Calculated properties

formula; case; method; remark; result
Si-H scission by F⁻ (aq., Si(SiH3)F2-H cluster for Si); 3 additional explicit waters, etchant concentration 1 mol/L, associative mechanism, alternative to the lowest-energy path located; r2SCAN-D4/SMD//B3LYP-D4; this method missed its lab check; Δ‡G at 25 °C (greatest increase from the reactants or any preceding local minimum) 82.6 kJ/mol
the aqueous cleavage of the Si-N bond of Si(OH)3-N(SiH3)2 (a cluster model of silicon nitride) by HF2⁻; 3 further explicit waters, etchant at 1 mol/L, associative path; r2SCAN-D4/SMD//B3LYP-D4; "this method missed its lab check; ωB97M-V's Si-N barriers are far below those from measured etch rates"; "Δ‡G at 25 °C (greatest increase from the reactants or any preceding local minimum) 49.6 kJ/mol; base-10 logarithm of the per-bond Eyring rate in s⁻¹ at 25 °C and an etchant concentration of 1 mol L⁻¹ 4.1"
reaction of the silicon oxynitride model cluster Si(OSiH3)2(NH2)-NHSiH3 with HF in water to break the Si–N bond; associative pathway, 3 additional explicit waters, etchant concentration 1 mol/L; ωB97M-V/SMD//B3LYP-D4; "this method missed its lab check; probably overstates the barrier, as another protonated group would leave first; ωB97M-V's Si-N barriers are far below those from measured etch rates"; "Δ‡G at 25 °C (greatest increase from the reactants or any preceding local minimum) 56.6 kJ/mol; base-10 logarithm of the per-bond Eyring rate in s⁻¹ at 25 °C and an etchant concentration of 1 mol L⁻¹ 2.9; base-10 logarithm of the second-order rate constant per bond in L/(mol·s) from the Eyring equation at 25 °C and infinite dilution 8.2"
aqueous cleavage of the Si-B bond of SiH2(OH)-BH3⁻ (a cluster model of boron-doped silicon) by water; neat H₂O, direct path not via an adduct, 3 added explicit H₂O; ωB97M-V/SMD//B3LYP-D4; this method missed its lab check; "Δ‡G at 25 °C (greatest increase from the reactants or any preceding local minimum) 146.5 kJ/mol; log₁₀(k_TST/s⁻¹) per bond (pure H₂O, 25 °C) -12.9"
hydrolysis of the Si–N bond in the SiCN cluster model Si(CH3)3-NHSiH3 by H2O in aqueous solution; neat H₂O, direct path not via an adduct, 3 added explicit H₂O; ωB97M-V/SMD//B3LYP-D4; "this method missed its lab check; ωB97M-V's Si-N barriers are far below those from measured etch rates"; "Δ‡G at 25 °C (greatest increase from the reactants or any preceding local minimum) 120.8 kJ/mol; log₁₀(k_TST/s⁻¹) per bond (pure H₂O, 25 °C) -8.4"
F⁻-mediated splitting of Al(OH)F(H2O)-OAl(OH)2(H2O) (Al2O3 model cluster) at its Al–O bond under aqueous conditions; 3 extra explicit H2O, [etchant] = 1 M, incoming ligand coordinates to the metal first; ωB97M-V/SMD//B3LYP-D4; "this method missed its lab check; the metal has fewer neighbors than in many solids, so may react far more easily than its film; the metal may hold too few waters; ωB97M-V's barriers on metals are below measured ones; forms with a further bridge, which can be much lower, were left out"; "Δ‡G at 25 °C (greatest increase from the reactants or any preceding local minimum) 27.7 kJ/mol; base-10 logarithm of the per-bond Eyring rate in s⁻¹ at 25 °C and an etchant concentration of 1 mol L⁻¹ 7.9"
aqueous cleavage of the Ge-Ge bond of Ge(GeH3)(OH)2-GeH3 (a cluster model of germanium) by water (helped by F⁻); 3 additional explicit waters, etchant concentration 1 mol/L, associative mechanism, alternative to the lowest-energy path located; ωB97M-V/C-PCM//B3LYP-D4; "this method missed its lab check; ωB97M-V's barriers for Ge and SiGe are far above those from measured etch rates"; Δ‡G at 25 °C (greatest increase from the reactants or any preceding local minimum) 107.1 kJ/mol
aqueous reaction of H3PO4 with Si(NH2)2F–NHSiH3 (a molecular model of silicon nitride) to cleave the Si–N linkage; associative pathway, 6 additional explicit waters, etchant concentration 1 mol/L; r2SCAN-D4/SMD//B3LYP-D4; "this method missed its lab check; probably overstates the barrier, as another protonated group would leave first; ωB97M-V's Si-N barriers are far below those from measured etch rates"; "Δ‡G at 25 °C (greatest increase from the reactants or any preceding local minimum) 33.5 kJ/mol; base-10 logarithm of the per-bond Eyring rate in s⁻¹ at 25 °C and an etchant concentration of 1 mol L⁻¹ 6.9"